We ran DFT-r2SCAN on orthorhombic MgGeN2 (space group Pna21) and found that its lattice thermal conductivity in its best direction at 300 K by the Boltzmann equation in r2SCAN is 67.57 W/(m K).